| Formula | Space group | Method | Result |
|---|---|---|---|
| Na$_3$U$_2$TiN$_6$ | C2/m | r²SCAN | single-crystal elastic constant C11 275 GPa; single-crystal elastic constant C12 153 GPa; single-crystal elastic constant C13 30.8 GPa; single-crystal elastic constant C22 275 GPa; single-crystal elastic constant C23 30.3 GPa; single-crystal elastic constant C33 139 GPa |
| NaBaUCl$_6$ | P-31c | r²SCAN+U | formation energy from the elements -2.4 eV atom⁻¹ |
| HfTiIr$_2$Sb$_2$ | Pm | r²SCAN | average Bader charge of Hf 1.76 e; average Bader charge of Ti 1.52 e; average Bader charge of Ir -1.73 e; average Bader charge of Sb 0.09 e |
| La3Pd2Ag3 | Cmcm | r²SCAN | average volume of lanthanum atoms by Bader partitioning 23.5 Å³; average volume of palladium atoms by Bader partitioning 24.1 Å³; average volume of silver atoms by Bader partitioning 25.3 Å³ |